DFT results

- KIn₂TaCl₈ in P1̄: r2SCAN+rVV10 density of states effective mass of holes 1.1 m0, 300 K effective density of valence-band states N_V 2.8e+19 per cm³, valence-band separation E_v1 − E_v2 0.80 eV